CCSD(T)//PBE0-D3(BJ) run on gas-phase reaction SiMe(OMe)3 + HF → SiF(OMe)3 + CH4 finished: reaction enthalpy at 298 K = -152.7 kJ/mol
r2SCAN+rVV10 run on organosilicate glass (SiCOH) with one methyl group to three Si (modelled as Si30C10O55H30), reaction Si-CH3 + NH3 → Si-NH2 + CH4 of one molecule with one Si-CH3 bond, at one 1.84 Å bond picked for a low transition state, with the attacked Si bonded to 3 O and 1 C, and the leaving C to 3 H and 1 Si at angles of 107°, 113° and 114° to the bond, in the product (remark: the glass is a bond-switching model) finished: distance from the attacked Si to the molecule's N = 1.68 Å